Computed values

| Compound | Case | Functional | Remark | Ec − ε(0/-2) [eV] |
|---|---|---|---|---|
| O at an interstitial site in a-InGaZnO₄ | at a site where it rests at charge 0 as a peroxide ion, with O bonded to Ga at 1.95 Å, In at 2.29 Å, and O bonded to Ga at 1.90 Å, Zn at 1.97 Å | HSE06 (relaxed in HSE06) | a learned potential made the glass; not checked against measurements, and a related check on crystals missed; the RPA puts such levels lower in energy; one site in one model | 0.85 |